At the r2SCAN+D3(BJ) level, TiV3In2C2 (P3m1) shows an average DOS within approximately ±0.2 eV of the Fermi level of 0.571 states/eV per atom. According to HSE06 hybrid DFT, Ru2CoAgAl6 (Amm2, #38) (at 5 gigapascals) has an average DOS within approximately ±0.2 eV of the Fermi level of 0.260 states/eV per atom. According to GAM, Ta6V2Pd (Immm) has an average DOS within approximately ±0.2 eV of the Fermi level of 0.972 states/eV per atom. According to r2SCAN meta-GGA, Nb3W4Mo (P4/mmm, #123) has an average DOS within approximately ±0.2 eV of the Fermi level of 0.462 states/eV per atom.